{"compound": "Sn2Ru", "space_group": "#140", "method": "r2SCAN", "energy of formation [eV/atom]": -0.09}
{"compound": "AlPd3", "space_group": "#139", "method": "r2SCAN+rVV10", "remark": "doubtful: it includes the strain energy of another functional's geometry", "energy of formation [eV/atom]": -0.61}
{"compound": "Bi2AuCuAg4Te8", "space_group": "#119", "method": "PBEsol", "energy of formation [eV/atom]": 0.03}
{"compound": "ordered Al2S1.5SeTe0.5", "space_group": "#8", "method": "HSE06+D3(BJ)", "remark": "doubtful: it includes the strain energy of another functional's geometry", "energy of formation [eV/atom]": -0.95}